Simulation summary

Q: What does PET-OMat-S (machine-learned potential) give for LiMgP in P63mc?
A: The shear modulus (Hill average) is 30.18 GPa, the Young's modulus (Hill average) is 74.50 GPa, the elastic constant C11 is 105.6 GPa, the elastic constant C12 is 34.26 GPa, the elastic constant C13 is 22.78 GPa and the elastic constant C33 is 65.00 GPa.